Simulation summary

compound, symmetry, case, method, calculated direct band gap [eV], lab value
Na2Pb2S3, C2/m, +1.5% uniaxial strain along [001], HSE12, 2.323, -
Mg3N2, "P6_3/mmc, no. 194", +1% biaxial strain in the (0001) plane, HSE06, 2.495, "unstrained Mg3N2 (anti-bixbyite, Ia-3): band gap = 2.8 eV"
Sb2S5, "Fdd2, no. 43", -, PBEsol, 2.074, -
ZrCaN2, "R-3m, no. 166", at 12 GPa, r2SCAN, 1.335, -